First-principles data

InGaZnO4 (amorphous, low density, 5.53 g/cm³), O atom (bonded to 1 In, 1 Ga and 2 Zn; 2.30 Å from the defect) at an O vacancy (charge +2; the missing O was bonded to 3 Ga and 1 Zn; nearest metals Ga at 2.1 Å, Zn at 2.3 Å, Ga at 2.4 Å, Ga at 2.4 Å and Ga at 3.1 Å)
functional: DFT-r2SCAN
remark: not checked against measurements; a learned potential made the glass; without the cell's charged background, about 0.2 eV higher per unit of positive charge; with the core hole its sign may differ
initial-state O 1s binding-energy shift (relative to its element's mean in the defect-free film): 0.46 eV
initial-state O 1s binding-energy shift (relative to the same atom without the defect): 0.54 eV

In-Ga-Zn oxide (amorphous, 1:1:4 metal atomic ratio), O atom (bonded to 4 Zn; 3.74 Å from the defect) at interstitial H (charge +1; as a hydroxyl; nearest metals Zn at 2.3 Å, Zn at 2.4 Å, Zn at 2.4 Å, Zn at 2.6 Å and Zn at 2.7 Å)
functional: DFT-r2SCAN
remark: not checked against measurements; a learned potential made the glass; includes a lasting rearrangement of the glass; without the cell's charged background, about 0.2 eV higher per unit of positive charge; with the core hole its sign may differ
initial-state O 1s binding-energy shift (relative to its element's mean in the defect-free film): 0.21 eV
initial-state O 1s binding-energy shift (relative to the same atom without the defect): -0.06 eV

In-Ga-Zn oxide (amorphous, 3:1:2 metal atomic ratio), O atom (bonded to 2 In and 1 Ga; 3.05 Å from the defect) at interstitial H (charge -1; as a hydroxyl; nearest metals Ga at 2.4 Å, In at 2.6 Å, In at 2.7 Å, Zn at 3.3 Å and In at 3.6 Å)
functional: DFT-r2SCAN
remark: not checked against measurements; a learned potential made the glass; it may ionize in a larger cell; metals trap two of the electrons, and in HSE06 such forms are almost never as stable as charge +1; without the cell's charged background, about 0.2 eV higher per unit of positive charge; with the core hole its sign may differ
initial-state O 1s binding-energy shift (relative to its element's mean in the defect-free film): 0.07 eV
initial-state O 1s binding-energy shift (relative to the same atom without the defect): 0.14 eV

In-Ga-Zn oxide (amorphous, 2:1:2 metal atomic ratio), O atom (bonded to 4 In; 3.70 Å from the defect) at interstitial H (charge -1; as H on metal; nearest metals Zn at 1.6 Å, In at 2.0 Å, Zn at 2.8 Å, Zn at 3.5 Å and Zn at 3.6 Å)
functional: DFT-r2SCAN
remark: not checked against measurements; a learned potential made the glass; usually not the lowest form at this charge; without the cell's charged background, about 0.2 eV higher per unit of positive charge; with the core hole its sign may differ
initial-state O 1s binding-energy shift (relative to its element's mean in the defect-free film): -0.03 eV
initial-state O 1s binding-energy shift (relative to the same atom without the defect): -0.05 eV

amorphous indium zinc oxide with an atomic In:Zn ratio of 1:2, O atom (bonded to 1 In and 3 Zn; 3.10 Å from the defect) at an O vacancy holding two H (charge 0; as two H on metals; the missing O was bonded to 2 In and 2 Zn; nearest metals Zn at 1.9 Å, In at 2.1 Å, In at 2.2 Å, Zn at 3.0 Å and Zn at 3.3 Å)
functional: DFT-r2SCAN
remark: not checked against measurements; a learned potential made the glass; with the core hole its sign may differ
initial-state O 1s binding-energy shift (relative to its element's mean in the defect-free film): 0.58 eV
initial-state O 1s binding-energy shift (relative to the same atom without the defect): 0.04 eV

In-Ga-Zn oxide (amorphous, 1:1:2 metal atomic ratio), O atom (bonded to 1 In, 1 Ga and 2 Zn; 2.29 Å from the defect) at interstitial H (charge -1; as H on metal; nearest metals Ga at 1.6 Å, Zn at 2.1 Å, Ga at 2.6 Å, Zn at 2.7 Å and Ga at 3.1 Å)
functional: DFT-r2SCAN
remark: not checked against measurements; a learned potential made the glass; usually not the lowest form at this charge; without the cell's charged background, about 0.2 eV higher per unit of positive charge; with the core hole its sign may differ
initial-state O 1s binding-energy shift (relative to its element's mean in the defect-free film): -0.24 eV
initial-state O 1s binding-energy shift (relative to the same atom without the defect): -0.18 eV

In-Ga-Zn oxide (amorphous, 2:1:1 metal atomic ratio), O atom (bonded to 3 In; 2.75 Å from the defect) at an O vacancy holding one H (charge +1; as H on metal; the missing O was bonded to 2 In and 2 Zn; nearest metals Zn at 1.8 Å, Zn at 2.0 Å, In at 2.3 Å, In at 2.6 Å and Ga at 3.4 Å)
functional: DFT-r2SCAN
remark: not checked against measurements; a learned potential made the glass; without the cell's charged background, about 0.2 eV higher per unit of positive charge; with the core hole its sign may differ
initial-state O 1s binding-energy shift (relative to its element's mean in the defect-free film): 0.20 eV
initial-state O 1s binding-energy shift (relative to the same atom without the defect): 0.37 eV

amorphous indium zinc oxide with an atomic In:Zn ratio of 1:3, O atom (bonded to 2 In and 2 Zn; 3.28 Å from the defect) at an O vacancy (charge 0; the missing O was bonded to 1 In and 3 Zn; nearest metals Zn at 1.7 Å, Zn at 1.9 Å, In at 2.2 Å, Zn at 2.4 Å and Zn at 3.1 Å)
functional: DFT-r2SCAN
remark: not checked against measurements; a learned potential made the glass; it may ionize in a larger cell; with the core hole its sign may differ
initial-state O 1s binding-energy shift (relative to its element's mean in the defect-free film): -0.21 eV
initial-state O 1s binding-energy shift (relative to the same atom without the defect): -0.07 eV